[HISS] vacancy on an O site with H incorporated, near the interface of Al2O3 on In0.5Ga0.5As(001) with As termination, a-Al2O3, 1.0 Å from interface 1 = upper As-terminated In0.5Ga0.5As(001) surface in contact with Al2O3 (remark: one site in one model; shallow levels aren't counted): preferred charge state in the p-type limit (Fermi level at the In0.5Ga0.5As VBM) = 1 e, lowest-energy charge state with the Fermi level at the In0.5Ga0.5As CBM = -1 e